trigonal Li₃AgAu₂At₆ in P31m / PBEsol / shear modulus (Hill average) 4.41 GPa / Young's modulus (Hill average) 12.38 GPa / highest zone-centre vibration of the computed cell 291.5 cm⁻¹ / energy of mixing from LiAgAt2 and LiAuAt2 in the P3m1 structure 2.696 meV/atom / Poisson's ratio (Hill average) 0.404 / longitudinal speed of sound in a polycrystal 1.979 km/s
rhombohedral magnesium calcium oxide (MgCaO₂) in R3̄m, -0.8% biaxial strain in the (0001) plane / EV93 / computed smallest direct gap 5.038 eV
tetragonal Sr-Ag-Al compound SrAgAl₆ in P4/mmm / PET-OMat-S (machine-learned potential) / lowest optical phonon at the zone centre (negative if imaginary) 40.37 cm⁻¹
tetragonal yttrium silver sulfide (YAgS₂) in P4̄2₁m / SCAN+rVV10 / energy of formation -1.61 eV/atom
monoclinic indium niobium oxide (InNbO₄) in P2/c / HSE06 / computed smallest direct gap 4.949 eV
cubic Sc-Ru-Al compound Sc₂RuAl in Fm3̄m / TPSS / energy of formation -0.50 eV/atom
tetragonal ordered CdSe₀.₈Te₀.₂ in I4/m / SevenNet-l3i5 (machine-learned potential) / shear modulus (Hill average) 25.02 GPa / Young's modulus (Hill average) 65.91 GPa / elastic constant C11 95.10 GPa / elastic constant C12 43.20 GPa / elastic constant C13 41.95 GPa / elastic constant C33 95.93 GPa
trigonal cobalt tin germanide (Co₂SnGe₂) in P3̄m1 / PBEsol (remark: without LO-TO splitting) / top optical phonon 318 cm-1
monoclinic barium platinum antimonide (BaPtSb₂) in P2/m / HSE06 / lowest optical phonon at the zone centre (negative if imaginary) 68.62 cm⁻¹
NbTi2SiC4 in P3m1 / PBEsol / density of states within about 0.2 eV of the Fermi level 0.324 states/eV per atom / shear modulus (Hill average) 48.49 GPa / Young's modulus (Hill average) 133.9 GPa / elastic constant C11 287.2 GPa / elastic constant C12 130.8 GPa / elastic constant C13 140.8 GPa
monoclinic strontium gold nitride (Sr₆AuN) in C2/m / PBEsol / density of states within about 0.2 eV of the Fermi level 0.746 states/eV per atom
Y2BiO2 in I4/mmm / HSE06 / volume 20.1 Å³/atom
monoclinic ordered AuGaS₀.₅Se₁.₅ in C2 / optPBE-vdW / volume 25.0 Å³/atom
orthorhombic V-Pd compound VPd in Pmma / HSE06 / density of states within about 0.2 eV of the Fermi level 0.907 states/eV per atom / mean Fermi velocity 3.688 10⁵ m/s
Ag2Sb in Fm-3m / r2SCAN / density of states within about 0.2 eV of the Fermi level 0.386 states/eV per atom / mean Fermi velocity 9.086 10⁵ m/s
rhombohedral Rb₂PbGeBr₆ in R3̄, at 3 GPa / r2SCAN / density 4.763 g/cm³ / mean distance to the nearest neighbour 2.852 Å / mean distance from the Rb site to its 6 nearest neighbours 3.511 Å